First-principles data

Sc2RhPtGa4 (Amm2) was studied in DFT-r2SCAN, where its N(E$_F$) equals 0.50 per eV per atom.
Within r2SCAN+rVV10, ordered Sr$_{0.5}$Ca$_{0.5}$Bi (P4/mmm, tetragonal) is found to have a N(E$_F$) of 0.34 per eV per atom.
Pd4PtBi2 (C2/m) was studied in DFT-r2SCAN, where its N(E$_F$) equals 0.39 per eV per atom.
Within DFT-r2SCAN, Cu2Au7 (P-62m) is found to have a N(E$_F$) of 0.26 per eV per atom.
Within r2SCAN+rVV10, Y$_3$SbSe (Pnma, orthorhombic) is found to have a N(E$_F$) of 0.51 per eV per atom.
Ca3MgCu3 (Cmcm) was studied in DFT-r2SCAN, where its N(E$_F$) equals 0.56 per eV per atom.
ordered In$_{0.5}$Ga$_{0.5}$ (Pmmm, orthorhombic) was studied in DFT-r2SCAN, where its N(E$_F$) equals 0.39 per eV per atom.
Nb2Ru3Al (Cmmm) was studied in DFT-r2SCAN, where its N(E$_F$) equals 0.51 per eV per atom.
Y$_2$FeIr$_2$ (Immm, orthorhombic) was studied in DFT-r2SCAN, where its N(E$_F$) equals 0.60 per eV per atom.
ScZrIr$_6$ (P4/mmm, tetragonal) was studied in DFT-r2SCAN, where its N(E$_F$) equals 1.00 per eV per atom.
Within DFT-r2SCAN, Y$_2$Pd$_4$AlSn$_3$ (P$\bar{4}$m2, tetragonal) is found to have a N(E$_F$) of 0.47 per eV per atom.
Within r2SCAN+rVV10, InBi$_2$ (I4/mmm, tetragonal) is found to have a N(E$_F$) of 0.42 per eV per atom.
LaCo$_2$Ga (R$\bar{3}$m, rhombohedral) was studied in DFT-r2SCAN, where its N(E$_F$) equals 0.46 per eV per atom.
CrAm$_2$TaO$_6$ (C2/m, monoclinic) was studied in r2SCAN+U, where its N(E$_F$) equals 0.077 per eV per atom.
Within DFT-r2SCAN, Sc$_3$Zr$_2$N$_4$ (C2/m, monoclinic) is found to have a N(E$_F$) of 0.29 per eV per atom.
MgSnN (C2/m, monoclinic) was studied in r2SCAN+rVV10, where its N(E$_F$) equals 0.17 per eV per atom.
Sc2ZrNiAg2Al3 (Amm2) was studied in DFT-r2SCAN, where its N(E$_F$) equals 0.58 per eV per atom.
Ca$_3$Ir (Cmcm, orthorhombic) was studied in r2SCAN+rVV10, where its N(E$_F$) equals 0.55 per eV per atom.
Within DFT-r2SCAN, Zr5Al11 (P4mm) is found to have a N(E$_F$) of 0.32 per eV per atom.
Within DFT-r2SCAN, Sc$_2$MoAg (P4/mmm, tetragonal) is found to have a N(E$_F$) of 0.81 per eV per atom.
Ba$_3$Ga$_3$Si$_2$ (Cmcm, orthorhombic) was studied in DFT-r2SCAN, where its N(E$_F$) equals 0.29 per eV per atom.
LaPd4Ga6 (P-6m2) was studied in DFT-r2SCAN, where its N(E$_F$) equals 0.34 per eV per atom.
Within DFT-r2SCAN, Fe$_3$AuO (Cmcm, orthorhombic) is found to have a N(E$_F$) of 0.35 per eV per atom.
Within DFT-r2SCAN, Zr$_2$Pd$_9$In (I4mm, tetragonal) is found to have a N(E$_F$) of 0.40 per eV per atom.